Computed values

## Ir(111) slab with a p(2×2) array of O adatoms in threefold fcc positions (¼ monolayer), C atom (bonded to 3 H and N; one of 2 alike) of intact adsorbed HNMe2, coverage 0.98 × 10¹⁴ cm⁻²
RPBE ΔSCF on r2SCAN+rVV10 geometries results
remark: not checked against measurements
core-level C 1s binding-energy shift (relative to C bonded to 3 H and N in gaseous HNMe2, after adding the adsorbate-free surface's work function): -0.60 eV

## alpha-As₂Se₃, Si-for-As substitution, at the 4e position coordinated by 3 Se atoms, mean bond length 2.42 Å, using elemental reservoirs
rev-vdW-DF2 with HSE06 band edges results
remark: not checked against measurements
formation energy (E_F = E_g/2): 0.22 eV
defect charge state q (E_F at midgap): 1 e

## amorphous InGaZnO4, Zn atom (bonded to 4 O; 3.28 Å from the defect) at an O vacancy holding one H (charge -1; as H on metal; the missing O was bonded to 2 Ga and 2 Zn; nearest metals Zn at 2.0 Å, Ga at 2.0 Å, Zn at 2.0 Å, Ga at 2.4 Å and Zn at 3.3 Å)
HSE06 on r2SCAN geometries results
remark: such values missed their lab check; a learned potential made the glass; metals trap two of the electrons, and in HSE06 such forms are almost never as stable as charge +1; the sign means little, as η is near 1
C_Q(⁶⁷Zn): 24.3 MHz

## layered hexagonal AlN alloyed with Er (25% of the cation sublattice), flat layers imposed, zero pressure, one Al₃₆Er₁₂N₄₈ SQS
HSE06 on r2SCAN+rVV10 geometries results
remark: not checked against measurements
relative energy (wurtzite phase = 0): 225.5 meV per formula unit

## Ti–N bond-breaking step in wet etching of surface-oxidized titanium nitride by aqueous H₂O₂ (Ti(OH)₃-NHTi(OH)₃ cluster, no O–O scission), plus 3 explicit H2O, etchant conc. 1 M, route beginning with attachment of the incoming group to the metal
ωB97M-V/SMD//B3LYP-D4 results
remark: this method missed its lab check; the metal has fewer neighbors than in many solids, so may react far more easily than its film; the metal may hold too few waters; ωB97M-V's barriers on metals are below measured ones; forms with a further bridge, which can be much lower, were left out
gas-phase electronic energy term in the Gibbs free energy barrier ΔG‡ at 25 °C: 54.0 kJ/mol
implicit solvation term in ΔG‡ (25 °C): 16.1 kJ/mol
ZPE contribution to ΔG‡ at 25 °C: -16.5 kJ/mol
thermal enthalpy contribution to the Gibbs free energy of activation at 25 °C: 1.8 kJ/mol
−TΔ‡S (25 °C): -5.3 kJ/mol

## Y_Al–O_N pair at the 180° (101̄0) domain wall in wurtzite AlN, inversion domain boundary of zigzag IDB* type, charge state +1, defect occupying (0.333, 0.667, 0) and (0.333, 0.667, -0.5) in paraelectric-cell coordinates, wall area per defect 93 Å², wall advancing as a flat plane
r2SCAN on r2SCAN+rVV10 geometries results
remark: not checked against measurements; uncorrected for its images' field, which can attract the wall
energy barrier for the DW to step through the point defect, easy direction of motion: 3.616 eV
domain-wall step barrier through the defect, harder direction: 3.811 eV
overall energy barrier for the domain wall to pass the defect, easier direction: 3.811 eV
highest overall energy barrier for domain-wall motion past the defect in the harder direction: 3.814 eV

## surface-bound HF on silicon-terminated C54-TiSi₂(111)
optB88-vdW//rev-vdW-DF2 results
remark: the same calculation in rev-vdW-DF2 missed its lab check
adsorption energy ΔE_ads (exothermic negative): -0.22 eV

## TiF₄⁻ + C₂H₄⁺ ion-pair channel of gas-phase TiF₄(C₂H₄) under electron impact
r2SCAN-D4//ωB97X-D3(BJ) results
remark: not checked against measurements
thermochemical threshold at 0 K: 9.19 eV

## GaEt3 adsorbed on α-cristobalite SiO2(101) with 4.9 Si-CH3 per nm², molecular adsorption, coverage 0.61 nm⁻²
r2SCAN+rVV10 results
remark: not checked against measurements
adsorbate binding energy E_b (more negative = stronger binding): -0.57 eV

## tetragonal LaPd₂Sb₂ (No. 129), relaxed using the r2SCAN functional
HSE06 + Boltzmann transport with a constant mean free path results
remark: the same calculation in r2SCAN missed its lab check
295 K Hall concentration (unsigned, from the mean Hall coefficient): 1.99 ×10²² cm⁻³
Hall-effect mobility at 295 K per nm of carrier mean free path: 1.49 cm² V⁻¹ s⁻¹

## amorphous In-Ga-Zn oxide (In:Ga:Zn = 2:1:2), O atom (bonded to 2 In and 2 Zn at 1.97 to 2.19 Å), defect-free, quenched sample 1
r2SCAN with semicore states results
remark: such values missed their lab check; a learned potential made the glass
NQCC C_Q for ¹⁷O: -2.09 MHz

## amorphous In-Ga-Zn oxide (In:Ga:Zn = 1:4:1), Zn atom (neighbours O at 1.91, 1.99 and 2.03 Å; H at 1.72 Å; nearest metal Ga at 3.12 Å; 1.72 Å from the defect) at an O vacancy holding one H (charge +1; as H on metal; the missing O was bonded to 1 In and 2 Ga; nearest metals Zn at 2.0 Å, In at 2.3 Å, Ga at 2.7 Å, Ga at 3.1 Å and Ga at 3.4 Å)
HSE06 ΔSCF on r2SCAN geometries results
remark: not checked against measurements; a learned potential made the glass; includes a lasting rearrangement of the glass; without the cell's charged background, about 0.2 eV higher per unit of positive charge
Zn 2p core-level binding energy shift relative to the Zn average in the defect-free film: 0.16 eV